| compound | symmetry | case | functional | result |
|---|---|---|---|---|
| monoclinic Ti2Cu3Ag3 | P2_1/m | 2/2 superlattice | PET-MAD-S 1.6 (machine-learned potential) | shear modulus (Hill average) 41.81 GPa; Young's modulus (Hill average) 112.3 GPa; Poisson's ratio (Hill average) 0.343; longitudinal speed of sound in a polycrystal 4.527 km/s; transverse speed of sound in a polycrystal 2.216 km/s; elastic Debye temperature 301.3 K |
| tetragonal Yb4Bi2O | I4/mmm | - | SevenNet-l3i5 (machine-learned potential) | shear modulus (Hill average) 23.20 GPa; Young's modulus (Hill average) 60.73 GPa; elastic constant C11 94.62 GPa; elastic constant C12 37.62 GPa; elastic constant C13 30.49 GPa; elastic constant C33 90.82 GPa |
| Nb3V3Ru2 | C2/m | 2 + 2 superlattice | PET-OMAD-S (machine-learned potential) | shear modulus (Hill average) 74.53 GPa; Young's modulus (Hill average) 199.3 GPa; Poisson's ratio (Hill average) 0.337; longitudinal speed of sound in a polycrystal 5.824 km/s; transverse speed of sound in a polycrystal 2.886 km/s; elastic Debye temperature 393.7 K |
| tetragonal In2BrCl | P4/mmm | 1/1 superlattice | PET-OMat-S (machine-learned potential) | shear modulus (Hill average) 4.97 GPa; Young's modulus (Hill average) 13.55 GPa; Poisson's ratio (Hill average) 0.362 |
| Bi2Se2ICl | P3m1 | 1 + 1 superlattice | rev-vdW-DF2 | shear modulus (Hill average) 12.19 GPa; Young's modulus (Hill average) 31.00 GPa; highest zone-centre vibration of the computed cell 191.6 cm⁻¹; Poisson's ratio (Hill average) 0.272 |
| monoclinic HfZrSSe3 | Pm | - | SevenNet-0+D3(BJ) (machine-learned potential) | shear modulus (Hill average) 19.86 GPa; Young's modulus (Hill average) 49.92 GPa; Poisson's ratio (Hill average) 0.257 |
| Ba6SnGeO2 | Pmma | 2 + 2 superlattice | SevenNet-l3i5 (machine-learned potential) | shear modulus (Hill average) 15.84 GPa; Young's modulus (Hill average) 41.66 GPa; Poisson's ratio (Hill average) 0.315; longitudinal speed of sound in a polycrystal 3.344 km/s; transverse speed of sound in a polycrystal 1.737 km/s; elastic Debye temperature 180.2 K |
| orthorhombic RuWCo2 | Pmm2 | 1/1 superlattice | PET-OMat-S (machine-learned potential) | shear modulus (Hill average) 121.4 GPa; Young's modulus (Hill average) 315.2 GPa; highest zone-centre vibration of the computed cell 255.3 cm⁻¹; Poisson's ratio (Hill average) 0.298; longitudinal speed of sound in a polycrystal 5.632 km/s; transverse speed of sound in a polycrystal 3.021 km/s |
| trigonal Mg4RhNiAuAg | P3m1 | 3/3 superlattice | PET-OMat-S (machine-learned potential) | shear modulus (Hill average) 23.15 GPa; Young's modulus (Hill average) 63.65 GPa; Poisson's ratio (Hill average) 0.375; longitudinal speed of sound in a polycrystal 4.021 km/s; transverse speed of sound in a polycrystal 1.799 km/s; elastic Debye temperature 238.0 K |
| orthorhombic In3Ga3P4As2 | C222 | 1/1 superlattice | MACE-MPA-0 (machine-learned potential) | shear modulus (Hill average) 31.15 GPa; Young's modulus (Hill average) 80.96 GPa; Poisson's ratio (Hill average) 0.299; Vickers hardness (empirical estimate) 4.704 GPa; longitudinal speed of sound in a polycrystal 4.843 km/s; transverse speed of sound in a polycrystal 2.591 km/s |
| tetragonal Ti2Nb2MoCo3 | P4mm | 2/2 superlattice | PET-OMat-S (machine-learned potential) | shear modulus (Hill average) 50.50 GPa; Young's modulus (Hill average) 137.8 GPa; highest zone-centre vibration of the computed cell 300.6 cm⁻¹; Poisson's ratio (Hill average) 0.364; longitudinal speed of sound in a polycrystal 5.478 km/s; transverse speed of sound in a polycrystal 2.534 km/s |
| tetragonal In2SeS | P4/mmm | 1/1 superlattice | MACE-MPA-0 (machine-learned potential) | shear modulus (Hill average) 16.15 GPa; Young's modulus (Hill average) 40.61 GPa; Poisson's ratio (Hill average) 0.257; longitudinal speed of sound in a polycrystal 2.930 km/s; transverse speed of sound in a polycrystal 1.675 km/s; elastic Debye temperature 190.6 K |
| monoclinic HfNbSi2C4 | Pm | 1/1 superlattice | PET-MAD-S 1.6 (machine-learned potential) | shear modulus (Hill average) 80.14 GPa; Young's modulus (Hill average) 208.1 GPa; highest zone-centre vibration of the computed cell 900.7 cm⁻¹; Poisson's ratio (Hill average) 0.298; longitudinal speed of sound in a polycrystal 6.635 km/s; transverse speed of sound in a polycrystal 3.559 km/s |
| monoclinic LaYAs2Te2 | P2_1/m | 2/2 superlattice | PET-MAD-S 1.6 (machine-learned potential) | shear modulus (Hill average) 31.31 GPa; Young's modulus (Hill average) 78.94 GPa; Poisson's ratio (Hill average) 0.261; longitudinal speed of sound in a polycrystal 3.905 km/s; transverse speed of sound in a polycrystal 2.221 km/s; elastic Debye temperature 243.2 K |
| Mg4NiPdAl2 | P-3m1 | 2 + 2 superlattice | MACE-MPA-0 (machine-learned potential) | shear modulus (Hill average) 42.25 GPa; Young's modulus (Hill average) 106.5 GPa; Poisson's ratio (Hill average) 0.261; longitudinal speed of sound in a polycrystal 5.901 km/s; transverse speed of sound in a polycrystal 3.356 km/s; elastic Debye temperature 427.8 K |
| HfNb2N | P4/nmm | - | PET-OMAD-S (machine-learned potential) | shear modulus (Hill average) 56.03 GPa; Young's modulus (Hill average) 152.4 GPa; elastic constant C11 267.4 GPa; elastic constant C12 146.1 GPa; elastic constant C13 137.9 GPa; elastic constant C33 254.8 GPa |